HISS run on alpha-Sn, Zn_Sn, on 1 of 32 sublattice sites (remark: doubtful) finished: electronic density of states near the Fermi level (within about 0.4 eV) = 0.214 states/eV per atom